r2SCAN on r2SCAN+rVV10 geometries gives a freestanding (-101)-oriented monoclinic HfO<sub>2</sub> (P21/c) thin film with a thickness of 8 cation layers (NH<sub>3</sub> uptake: 3 per 35 Å² per face) (remark: not checked against measurements) an E<sub>surf</sub> (mean of both faces, relative to the crystal and free NH3 at 0 K) of 0.3 J/m2 and an energy with respect to the bulk monoclinic (P21/c) phase and isolated NH<sub>3</sub> at 0 K of 76.3 meV per cation.